| compound | symmetry | case | functional | remark | result |
|---|---|---|---|---|---|
| LiSe | P-1, no. 2 | - | r²SCAN | - | cell volume per atom 21.0 Å³ per atom |
| AgPtLa2 | P4/mmm, no. 123 | - | HSE | doubtful: it includes the strain energy of another functional's geometry | E_form -0.73 eV per atom |
| Ag2SnBr6 | R-3 | at 4 GPa | SevenNet-0+D3(BJ) (machine-learned potential) | - | minimum optical phonon frequency ω_min at the Γ point (imaginary modes negative) 24.67 cm-1 |
| GaPd2La2As | P-6m2, no. 187 | - | rev-vdW-DF2 | - | calculated Eg 0.00 eV |